Computed values

Formula; System; Functional; Remark; Result
t-Hf0.5Zr0.5O2 (space group P42/nmc) with 3.12% Mg on cation sites, 1.56% compensating V_O and 3.12% uncompensated V_O, each per O site; relaxed lattice parameters and positions (zero stress), one Zr16Hf15MgO61 SQS, no configurational averaging; HSE06; "not checked against measurements; the tetragonal cell is distorted, and is tetragonal only on average"; calculated energy band gap (counting any defect levels) 1.72 eV
hydroxylated bixbyite In2O3(111) with 3.4×10¹⁴ cm⁻² bridging OH groups; reaction O-H* + SnMe4 → O-SnMe3* + CH4 (first ligand exchange), in-plane supercell area 1.78 nm²; HSE06-D3(BJ)//r²SCAN+rVV10; not checked against measurements; "adsorption energy before reaction (negative if bound) -0.83 eV; net reaction energy including product desorption, from separated reactants to separated products -0.82 eV; best-site reaction energy including product desorption, from separated reactants to separated products (best of the sites found) -1.28 eV; energy of reaction from isolated reactants to adsorbed products, before any product desorbs -1.09 eV; desorption energy of the gaseous product 0.27 eV"